crystal & space group & system & functional & remark & result & measured \\
\hline
Cr (elemental chromium) & Im$\bar{3}$m & (110) surface plane, film 8.0 angstroms in thickness & optB88-vdW & doubtful & density of states N(E) averaged over approximately E$_F$ ± 0.2 eV 1.082 states/eV per atom & - \\
ordered Cs$_{0.5}$Na$_{0.5}$HO & Pm & neutral vacant Na site, 48-atom simulation cell & DFT (PBE) & - & total magnetization of the cell 1 Bohr magnetons; maximum local spin moment 0.085 Bohr magnetons & - \\
Ga$_3$As$_2$Sb & I$\bar{4}$m2 & (100) surface plane, film 10.3 angstroms in thickness & DFT (PBEsol) & - & VBM depth below vacuum 4.7 eV & - \\
MoSnSi & P3$_2$12 & (0001) surface plane, film 4.7 angstroms in thickness & HSE03 & - & workfunction 4.3 eV & - \\
Ca2TiNbO6 & P4/mmm & - & DFT (PBE) & doubtful: it includes the strain energy of another functional's geometry & formation energy from the elements -2.9 eV atom⁻¹ & - \\
Li$_2$CdSnGe$_2$ & R3m & (11$\bar{2}$0) surface plane, film 6.7 angstroms in thickness & DFT (PBE) & - & workfunction 4.1 eV & - \\
ordered PbS$_{0.5}$Se$_{0.5}$ & C2/m & - & DFT (PBE) & doubtful: it includes the strain energy of another functional's geometry & formation energy from the elements -0.5 eV atom⁻¹ & - \\
2H-tantalum disulphide & - & 2D slab, layer count 2 & PBE+D3(BJ) & - & density of states N(E) averaged over approximately E$_F$ ± 0.2 eV 0.737 states/eV per atom & - \\
K & Im-3m & (110) surface, 18.7 Å film & PET-MAD-S 1.6 (machine-learned potential) & - & surface energy σ 0.1 J/m2 & K (Im-3m): mean surface energy = 0.12 J/m² \\
marcasite-type osmium diphosphide & Pnnm & (010) surface plane, film 14.7 angstroms in thickness & DFT (r2SCAN) & - & mean distance to the closest neighbouring atom 2.259 Å; extent of the slab's atomic coordinates along the surface normal 13.40 Å; minimum interatomic distance 2.210 Å & - \\
Mg3Zn2Cd3S8 & Pm & - & hybrid DFT (HSE06) & doubtful: it includes the strain energy of another functional's geometry & ΔE$_{mix}$ vs. Pm Mg$_3$Zn$_5$S$_8$ and Pm Mg$_3$Cd$_5$S$_8$ 5.761 meV per atom & - \\
InGaAlP3 & P3m1 & (11-20) surface, 7.9 Å film & DFT (PBE) & - & calculated electronic band gap 1.4 eV & - \\